compound  symmetry  case  functional  remark  result
V2N  P-31m  migration of the Na interstitial  optB86b-vdW on r2SCAN geometries  not checked against measurements  migration barrier (within the (001) plane) 0.89 eV; migration barrier (in all three dimensions) 1.67 eV; solution energy at the highest saddle (against bulk Na) 7.91 eV
TaN  P-6m2  migration of the Rh interstitial  RPBE on r2SCAN geometries  not checked against measurements  migration barrier (within the (001) plane) 2.26 eV; upper bound on the migration barrier (in all three dimensions) 3.61 eV; solution energy at the highest saddle (against bulk Rh) 12.71 eV